Simulation summary

Calculations on a neutral Li interstitial in AgBiW2O8 (space group I-4, No. 82) (periodic cell with 24 atoms) with r2SCAN yield a greatest distance moved by any host atom of 0.337 Å.